Simulation summary

Task: estimate the SCAN result for MgCdTi₂N₄ (space group Pc) (remark: doubtful: it includes the strain energy of another functional's geometry).
Answer: energy of mixing from CdTiN2 and MgTiN2 in the Pna21 structure 23.38 meV/atom